Task: estimate the B2GP-PLYP-D3(BJ)//ωB97X-D3(BJ) result for the gas-phase dissociative ionization e⁻ + VEtCl3 → VEtCl2 + Cl⁺ + 2 e⁻ (remark: not checked against measurements; spin-contaminated).
Answer: thermochemical threshold energy at 0 K 16.22 eV

Q: What does optB88-vdW//r2SCAN+rVV10 give for the reaction O-H* + MoCl5 → O-MoCl4* + HCl at a full inhibitor layer of aniline (bound by aniline + OH* → C6H6N* + H2O; 4.2 per nm²), less one molecule per cell, on Cu2O(100) with 5.6 bridging OH per nm² (a model of copper's native oxide) (1.43 nm² cell) (remark: not checked against measurements)?
A: The reaction energy (from the separated reactants to the separated products) is -0.70 eV.

Q: What does r2SCAN on r2SCAN+rVV10 geometries give for a C atom (in C5H8O2; bonded to O and 3 C; C-O 1.40 Å, C-C 1.50 to 1.52 Å) of reacted acetylacetone (enol) (turned into C6H11O2 (with CH3 from the slab, on Si)) on amorphous SiO<sub>2</sub> surface with Si-CH<sub>3</sub> species at an areal density of 4.1 nm⁻² (adsorbate coverage of 0.69 per nm²) (remark: one small patch, and a learned potential made the glass; other products may be lower)?
A: The Bader charge of C (ground state) is 0.53 e, the Bader charge of C (with the core hole, counting its charge) is -0.53 e and the adsorbate's gain of Bader electrons with the core hole (which overstates the charge transfer) is 0.24.

Q: What does HSE06 give for a Si dangling bond (backed by two Si and one Ge, a model of the Pb1 centre) near the interface of SiO<sub>2</sub> on strained Si<sub>0.75</sub>Ge<sub>0.25</sub>(001), lattice-matched in-plane to Si (1.0 Å into the Si0.75Ge0.25 from interface 1, total charge 0, reaction: Si-H + H2O → Si-OH + H2) (remark: one path at one site in one model; not checked against measurements)?
A: The energy of the initial state relative to the neutral passivated site alone and H2O in the gas is 0.02 eV and the energy of the transition state relative to the neutral passivated site alone and H2O in the gas is 2.16 eV.

Task: estimate the HSE06 (relaxed in HSE06) result for H interstitial in low-density amorphous InGaZnO<sub>4</sub> (5.53 g/cm³) (realization no. 1 of the 168-atom cell, electron chemical potential at the CBM, atomic reference ½H<sub>2</sub>) (remark: a learned potential made the glass; not checked against measurements).
Answer: formation energy at the most stable site (charge +1) -0.81 eV and formation energy at the most stable site (charge -1, counting only the hydride at -1) 0.68 eV

Task: estimate the ωB97M-V//ωB97X-D3(BJ) result for gaseous SiMe3(OAc) (name: (acetato)trimethylsilane) (remark: not checked against measurements; the ion is at best metastable).
Answer: adiabatic electron affinity -0.94 eV and anion vertical detachment energy 1.21 eV

Q: What does r2SCAN-D4/SMD//B3LYP-D4 give for Si-C cleavage by HF(aq) in Si(CH<sub>2</sub>SiH<sub>3</sub>)<sub>2</sub>F-CH<sub>2</sub>SiH<sub>3</sub> (cluster model for SiC or SiCO) (microsolvated by 3 extra waters, 1 mol/L etchant, associative route) (remark: this method missed its lab check)?
A: The Gibbs energy of the reactant complex relative to the separated reactants (25 °C) is 26.5 kJ/mol, the Gibbs energy of the intermediate relative to the separated reactants (adduct, 25 °C) is 59.9 kJ/mol, the Gibbs energy of the second transition state relative to the separated reactants (Si-C breaks and 2 H transfers, 25 °C) is 150.9 kJ/mol and the Gibbs energy of the product complex relative to the separated reactants (25 °C) is -71.9 kJ/mol.

Q: What does r2SCAN+rVV10 on rescaled r2SCAN geometries give for Ar trapped at a vacancy of N in TiN (Fm-3m) (Ar next to 6 Ti and 12 N, including the vacancy's formation, Ar taken from Ar gas, removed N referred to the pure element) (remark: not checked against measurements)?
A: The solution energy (without zero-point energy) is 11.27 eV and the solution energy (with zero-point energy from r2SCAN) is 11.32 eV.

Task: estimate the rev-vdW-DF2 result for dissociation of adsorbed Mo(CH<sub>2</sub>CHCH<sub>2</sub>) into Mo* and CH<sub>2</sub>CHCH<sub>2</sub>* on Mo(110) (remark: this method missed its lab check).
Answer: activation barrier from the adsorbed reactant 0.54 eV

Task: estimate the r2SCAN result for an O atom (bonded to 2 In and 2 Zn; 3.60 Å from the defect) at an O vacancy (charge +2; the missing O was bonded to 4 In; nearest metals In at 2.1 Å, In at 2.2 Å, In at 2.4 Å, In at 2.8 Å and In at 3.6 Å) in amorphous In-Zn oxide (In:Zn = 5:1) (remark: such values missed their lab check; a learned potential made the glass).
Answer: quadrupole coupling C_Q of ¹⁷O -3.85 MHz and field-gradient asymmetry η 0.67

Q: What does scalar-relativistic r2SCAN give for a free pair of neutral selenium and tantalum atoms (energetically lowest electronic state obtained)?
A: The highest occupied orbital energy (0.35 Å apart) is -2.43 eV, the highest occupied orbital energy (0.4 Å apart) is -2.18 eV, the highest occupied orbital energy (0.45 Å apart) is -2.00 eV, the highest occupied orbital energy (0.5 Å apart) is -2.36 eV, the highest occupied orbital energy (0.6 Å apart) is -3.82 eV and the highest occupied orbital energy (0.7 Å apart) is -3.77 eV.

Q: What does r2SCAN give for Mo2N (I41/amd) (r2SCAN structure) (remark: the lattice has imaginary phonons at 295 K in one or more functionals)?
A: The product ρλ of resistivity and mean free path (constant mean free path, along a) is 7.86 ×10⁻¹⁶ Ω m², the product ρλ of resistivity and mean free path (constant mean free path, along c) is 8.86 ×10⁻¹⁶ Ω m² and the product ρλ of resistivity and mean free path (constant mean free path, from the conductivity's mean over directions) is 8.17 ×10⁻¹⁶ Ω m².